Calculated properties

## Bi1 S2 [C2/m]
rVV10 results
lowest q = 0 optical phonon frequency ν_opt (minus sign if imaginary): 23.43 cm^-1

## In2CF2 [P-3m1]
PBEsol results
K_0: 114 GPa